DFT results

Q: What does RPBE give for the (11-20) face of rhombohedral TiZrCS in R3m, No. 160 (slab thickness = 6.7 Å) (remark: doubtful: it includes the strain energy of another functional's geometry)?
A: The specific surface energy is 1.74 J m-2.